First-principles data

compound  space group  system  method  result
triclinic S3O7  P1, No. 1  -  r²SCAN  bulk modulus B 6 GPa
tetragonal intermetallic MnRh3Ga4  I4/mmm, No. 139  -  r²SCAN  bulk modulus B 168 GPa
orthorhombic K3Nb3O6(BO3)2  Pmc21, No. 26  -  r²SCAN  G-modulus 49 GPa; Young's modulus 130 GPa
orthorhombic magnesium nickel arsenide MgNiAs  Pnma, No. 62  (210) face  r²SCAN  r2SCAN molecular adsorption energy of H2 -0.14 eV